First-principles data

- orthorhombic Sr3As4(010)/C54 RuAl2(001): r2SCAN+rVV10 with HSE06 band edges valence-band offset (Sr3As4 minus RuAl2) -0.88 eV, conduction-band offset (Sr3As4 minus RuAl2) -0.34 eV
- β-AlGa0.75In0.25O3/β-Al0.25In0.25Ga1.5O3 heterojunction, coherently strained to (−201)-oriented β-Ga2O3: a dielectric-dependent hybrid with spin–orbit coupling conduction-band offset (β-Al0.25In0.25Ga1.5O3 minus β-AlGa0.75In0.25O3) -0.502 eV, calculated energy gap of β-AlGa0.75In0.25O3 5.746 eV, calculated energy gap of β-Al0.25In0.25Ga1.5O3 5.051 eV
- TiSb on diamond(110): r2SCAN with HSE06 band edges (remark: this method failed its lab check) n-SBH 4.30 eV, p-SBH 1.00 eV
- orthorhombic PdSe2(001)/body-centered cubic Ag3PO4(100): r2SCAN+rVV10 with HSE06 band edges valence-band offset (PdSe2 minus Ag3PO4) 0.92 eV
- NbNi3/CdZnTe2(001): r2SCAN with HSE06 band edges (remark: this method failed its lab check) n-SBH 0.86 eV, p-SBH 0.62 eV
- trigonal Ta2C(01-11)/cubic BaMoO3(110) junction: r2SCAN+rVV10 work of separation 2.53 J/m2, shortest interfacial contact distance 2.01 Å, work function difference (Ta2C minus BaMoO3) 1.12 eV
- Pa-3 FeS2(100) on Cmc21 SrBi2Ta2O9(100): r2SCAN+rVV10 with HSE06 band edges valence-band offset (FeS2 minus SrBi2Ta2O9) 1.34 eV, conduction-band offset (FeS2 minus SrBi2Ta2O9) -0.16 eV
- CuPd(110) in contact with LaOBr(001): r2SCAN+rVV10 (remark: this method failed a lab check: a work of adhesion's change between two substrates) work of separation 0.60 J/m2, work of adhesion Wad (at most 2γ_metal) 0.60 J/m2, contact angle 134 degrees
- trigonal CaMg2As2(0001) covered by orthorhombic TiSi(001): r2SCAN+rVV10 with HSE06 band edges (remark: this method failed a lab check: a barrier's change between two metals on one substrate) n-SBH 1.06 eV, p-SBH 0.79 eV
- NiAl/6H-SiC(0001): r2SCAN meta-GGA interface energy 2.11 J/m2
- Cd/InAlP2(001): r2SCAN meta-GGA interface energy 0.49 J/m2
- Im-3m Fe(110) on I-42d SiO2(110): r2SCAN+rVV10 shortest interfacial contact distance 2.02 Å